Computed values

Ni2PtRu3 [P3m1, No. 156]; GGA-PBEsol; net moment: 0.18 μB/atom
CoNi2RuSi8 [R-3m, No. 166], at 9 GPa; r2SCAN+rVV10+SOC; density of states within about 0.4 eV of the Fermi level: 0.228 states/eV per atom